r²SCAN+rVV10 predicts that an O atom (bonded to Os; one of 4 alike) of gaseous osmium tetroxide (OsO4) (isolated gas-phase molecule) has a bond length d(O-Os) of 1.70 Å.